r²SCAN gives BiScS$_{2}$ (space group C2/c) a width of the hyperbolic range of photon energy of 1.16 eV, a chroma C* of 5, a lightness L* of 67, a redness a* of -2, a yellowness b* of 4 and a least plasma energy over polarisations of 0.80 eV.
r²SCAN predicts that Li$_{4}$Bi$_{3}$ (space group I4/mmm) has a width of the hyperbolic range of photon energy of 1.27 eV, a chroma C* of 16, a lightness L* of 83, a redness a* of -1, a yellowness b* of 16 and a least plasma energy over polarisations of 1.52 eV.